Simulation summary

crystal; symmetry; case; functional; remark; ionization energy [eV]; experiment
WMoS2Se2; Pmc21; sheet, 2 layers; r2SCAN+rVV10; -; 5.4; -
orthorhombic K₂PtSb₂(100); Cmcm; 13.8 Å film; DFT-PBEsol; -; 2.8; -
molybdenum ditelluride; -; Cr_Mo in a sheet, 1 in 12; DFT-r2SCAN; -; 5.0; -
orthorhombic LuInO₃(100); Pnma; 11.4 Å film; DFT-r2SCAN; -; 6.0; -
hexagonal BaTlSb(112̄0); P6₃mc; 9.7 Å film; r2SCAN+SOC; -; 3.4; -
Sn2GeSe3; P3m1; (11-20) surface, 8.2 Å film; DFT-PBEsol; -; 4.7; -
HgZn4SeTe4; R3m; (11-20) surface, 8.6 Å film; DFT-PBEsol; -; 5.2; -
orthorhombic KGaH₂(001); Cmcm; 9.0 Å film; DFT-r2SCAN; -; 3.0; -
orthorhombic BeZnTe₂(010); Pmc2₁; 14.3 Å film; mTASK; -; 5.3; -
orthorhombic SnGeSi(010); Imma; 8.4 Å film, hydrogen-capped; DFT-HSE06; -; 4.3; -
monoclinic WMo₂Se₄Te₂; Cm; sheet, 2 layers; r2SCAN+D3(BJ); doubtful; 5.6; -
phosphorus; -; sheet; DFT-r2SCAN; -; 5.2; -
rhombohedral KLi₂As(112̄0); R3̄m; 11.0 Å film; DFT-PBEsol; -; 3.7; -
monoclinic Sb₂STe₂; P2/m; sheet, 3 layers; r2SCAN+D3(BJ); -; 5.1; -
monoclinic Hg₃ZrSe₂Br₆(001); P2₁/c; 20.3 Å film; r2SCAN+D3(BJ)-ATM; -; 6.2; -
orthorhombic MgCdO₂(010); Pmmn; 6.7 Å film; r2SCAN+D3(BJ); -; 5.1; -
SrGeF; -; (11-20) film, about 8 Å thick (on the ordered crystal's own axes), with Pb for the outermost Ge; rMS-RPBEl; -; 3.3; -
rhombohedral MnNiF₆(112̄0); R3̄; 12.4 Å film; DFT-PBEsol; -; 8.0; -
tetragonal LiYS₂(100); I4₁/amd; 10.8 Å film; WC; -; 5.2; -
monoclinic MgCd₄Se₂Te₃(010); Cm; 6.7 Å film; DFT-r2SCAN; -; 5.7; -
WSTe; -; sheet; DFT-PBEsol; -; 5.0; -
GaAs; P42/mnm; (100) surface, 6.9 Å film; DFT-HSE06; -; 5.5; GaAs (F-43m): ionisation energy = 5.34 eV (single crystal, (100) face, c(4x4) reconstruction)
RbTiSe2; C2/c; (001) surface, 8.3 Å film; DFT-PBEsol; -; 3.9; -
rhombohedral BeZn₄S₃Te₂(112̄0); R3m; 5.9 Å film; DFT-PBEsol; -; 5.5; -
monoclinic Mg₂HgSe₃(010); Cc; 19.1 Å film; DFT (LDA); -; 6.1; -
triclinic copper(II) tantalate(100); P1̄; 10.9 Å film; HSEsol; not the ground state; 7.4; -
orthorhombic potassium monophosphide(100); P2₁2₁2₁; 6.0 Å film; HISS; -; 3.0; -
rhombohedral Ga₃AlN₂P₂(112̄0); R3m; 3.5 Å film; DFT-r2SCAN; -; 6.0; -
monoclinic SrBiO₂Br(010); P2₁/m; 6.4 Å film; r2SCAN+D3(BJ)-ATM; doubtful: the cell's symmetry or starting geometry may have kept it from a lower structure; 5.3; -
tetragonal SrCaTe₄(100); P4/nbm; 13.7 Å film; DFT (LDA); -; 4.8; -
Pd₂GeO₆; -; sheet; DFT-HSE06; -; 9.3; -
CdZrF6; Fm-3m; (001) surface, 12.7 Å film; r2SCAN+rVV10; -; 9.9; -